Calculated properties

[DFT-r2SCAN] BiGaO3 [P21/c]: E_form = -1.64 eV per atom
[DFT-r2SCAN] tetragonal BaO2: Vzz(Ba) = -1.24 ×10²¹ V/m², ηQ(Ba) = 0.00, Ba quadrupolar coupling magnitude = 7.10 MHz, highest zero-field quadrupole resonance frequency of the Ba nuclei = 3.55 MHz, Vzz(O) = 29.3 ×10²¹ V/m², ηQ(O) = 0.00
[DFT-HSE06] Cl12FeY7 [R-3]: calculated energy gap = 0.55 eV
[DFT-r2SCAN] LaN3NbZr [P21/m]: 5d-projected local density of states at the Fermi level per eV per lanthanum atom = 0.19, 4f-projected local density of states at the Fermi level per eV per lanthanum atom = 0.082, 4d-projected local density of states at the Fermi level per eV per zirconium atom = 0.33, 4d-projected local density of states at the Fermi level per eV per niobium atom = 0.87, 2p-projected local density of states at the Fermi level per eV per nitrogen atom = 0.12
[DFT-r2SCAN] Ca4GaZn2 [R-3m]: imaginary dielectric function ε2 (interband only) at 3 eV = 4.9, imaginary dielectric function ε2 (interband only) at 5 eV = 4.7
[r2SCAN+rVV10] Ag2Br6KTl [R3]: energy separation ΔE to the next valence band = 0.00 eV
[r2SCAN+rVV10] Ce(H2PO2)3·H2O [P-1]: magnetization = 0.055 T
[DFT-r2SCAN] Ni4TiZn [F-43m]: D(EF) = 0.67 per eV per atom
[DFT-r2SCAN] La2IrPdZn [P4/nmm]: volume-normalised absorption cross-section of a small spherical particle in water over 400–700 nm = 16 μm²/μm³, volume-normalised absorption cross-section of a small spherical particle in water over 700–1350 nm = 5.2 μm²/μm³
[r2SCAN+U] Ag2MnO8SrV2 [C2/c]: 4d orbital population per Ag atom (occupied states) = 9.9, VBM-referenced center of mass of the occupied Ag 4d partial DOS = -2.36 eV, 3d orbital population per Mn atom (occupied states) = 5.1, VBM-referenced center of mass of the occupied Mn 3d partial DOS = -2.52 eV, 3d orbital population per V atom (occupied states) = 3.0, VBM-referenced center of mass of the occupied V 3d partial DOS = -4.62 eV
[DFT-r2SCAN] Ba4CuGa4 [P42/nmc]: average volume per atom = 32.0 Å3/atom
[DFT-r2SCAN] CuRhY2 [Fm-3m]: NN Y–Cu separation = 2.98 Å, NN Y–Rh separation = 2.98 Å